Calculated properties

With one-shot HSE06 on r2SCAN+rVV10 orbitals and geometries, we obtain for a free-standing (100) film of 6 cation layers cut from polar orthorhombic (Pca21) HfO2 (polar axis c, 1×2 cell, bare, doped with 2 Gd for Hf and 1 O vacancy per 51 Å² cell, dopants in the outermost cation layer) (remark: the same calculation in r2SCAN+rVV10 missed its lab check; the doped film is only metastable; the doped film is only metastable with the dopants in the middle) a segregation energy from the film's middle (negative if favorable) of -0.622 eV per Gd.